Simulation summary

With r²SCAN+DMFT at 600 K with a fixed double counting, we obtain for B₄Co₂V (Immm) a magnetic-ion contribution to the states at the poorer edge of the DMFT gap (0 if there is no gap or a wide band sets it) of 0.00 %. With r2SCAN meta-GGA, we obtain for the (310) surface of Bi2TiO5 (Cmc21) a specific surface energy of 0.63 J/m^2. Calculations on BiMnO(AsO4) (P-1) with r²SCAN+U yield a net magnetization of 0.00 Bohr magnetons per atom. With r²SCAN+U fit to orders, Monte Carlo, we obtain for Fe₂O₅Sr₃ (Immm) (transition: Néel) a Néel temperature from energy mapping of 200 K. With r2SCAN meta-GGA, we obtain for ZrIrAl5 (P4/mmm) a net magnetization of 0.00 Bohr magnetons per atom. With G₀W₀@r²SCAN, before the exciton, we obtain for lithium aluminum oxide (Pna2₁) a calculated E_g (G0W0, no excitonic correction) of 8.58 eV. With HSE06 hybrid DFT, we obtain for BeCdN₄Si₂ (I4̄) a bulk modulus calculated with the HSE06 hybrid functional of 207 GPa, a G_HSE06 of 120 GPa and a Young's modulus E from the HSE06 hybrid functional of 302 GPa. Calculations on CuC₂H₃PO₃·H₂O (P2₁/c) with r²SCAN+U+rVV10 yield a density of 2.39 g/cc and a ΔE vs. competing phases of 179 meV atom⁻¹.